{"compound": "bare Mo(110) vs. AlN(0001), surface Al atoms ¾ NH2-capped and ¼ NH3-capped", "system": "initial uptake of MoO2Cl2 after the inhibitor butylphosphonic acid (100 Pa; a full layer wherever it stays), p_precursor = 10 Pa", "method": "transition-state theory on r²SCAN+rVV10 (no better than guessing on published processes)", "remark": "this method missed its lab check on sticking probabilities; first steps on ideal surfaces, not a film's selectivity; the limits are for a further step that takes 1 s or no time; this approach missed its lab check on selectivity", "lower limit of log10 r_uptake(Mo(110)) − log10 r_uptake(AlN) at 250 °C": -21.7, "upper bound for the uptake rate on Mo(110) relative to that on AlN, as log10, at 250 °C": -18.4}